Simulation summary

| crystal | space group | system | functional | computed energy gap [eV] |
|---|---|---|---|---|
| Ba₂H₂I₂OS | #8 | - | DSH | 5.41 |
| CaCoH₆Li | #216 | +2% biaxial strain in the (110) plane | M11-L | 3.93 |
| K2TeI4 | I4/mmm | - | RS-DDH | 2.95 |
| Ba₂Bi₂Br₂CaSr | #160 | - | DD-r2SCANH | 2.94 |